First-principles data

PBE0-D3(BJ)//ωB97X-D3(BJ) run on the gas-phase abstraction SnCl2 + GeH3 → SnCl + GeH3Cl (remark: the same calculation in ωB97M-V missed its lab check on activation energies; the saddle lies below the separated products) finished: 298 K activation enthalpy for the doublet channel measured from the separated-reactant asymptote = -20.4 kJ/mol
HSE06 hybrid DFT run on HfZrO4 (hafnium zirconium oxide) (Pc, No. 7), fluorine–lanthanum complex (FO–LaZr), polar orthorhombic phase, Hf and Zr in alternate (001) planes, charge -1, spin 1/2, on the O site with 1 Hf and 2 Zr at a mean 2.11 Å, about C1 symmetry, nucleus: O with 2 Zr at 2.01 to 2.21 Å and 1 Hf at 2.08 Å, 2.21 Å from the atom with the most spin (remark: this charge is never the stable one) finished: principal component of A(¹⁷O) with the smallest absolute value = -0.34 MHz, ¹⁷O A-tensor eigenvalue of intermediate magnitude = -0.79 MHz, ¹⁷O A-tensor eigenvalue of largest magnitude = -10.9 MHz, A_iso^core(¹⁷O) = 1.86 MHz
HSE06 hybrid DFT run on α-As2Se3, chromium incorporated on the arsenic sublattice (CrAs), on the 4e site with 3 Se neighbours at a mean 2.42 Å finished: shortest Cr–Se bond length, q = +1 = 2.41 Å, distance of the Cr atom from the lattice site, charge +1 = 0.71 Å, shortest Cr–Se bond length, q = 0 = 2.41 Å, distance of the Cr atom from the lattice site, charge 0 = 0.42 Å, shortest Cr–Se bond length, q = -1 = 2.52 Å, distance of the Cr atom from the lattice site, charge -1 = 0.38 Å
rev-vdW-DF2 run on Al(CH3)2Cl adsorbed on Al/Ni-terminated NiAl(110) precovered with 2.4 dmap per nm², 1.64 nm² cell, dmap: 1-dimethylamino-2-propoxide (remark: this method missed its lab check on clean surfaces; the layer has a lower arrangement that the search missed) finished: E_ads (negative if bound) = -0.65 eV